| crystal | space group | system | method | electron ⟨v⟩ over the first 50 nm travelled at F = 100 kV/cm and T = 600 K [10⁷ cm/s] | μ_e along the field (Monte Carlo, 600 K) [cm²/(V s)] |
|---|---|---|---|---|---|
| MgSnP2 | I-42d | bands: hse06, direction: fastest, kelvin: 600, field: 100, length: 50 | ensemble Monte Carlo (on r²SCAN's valleys corrected by HSE06) | 0.52 | 380 |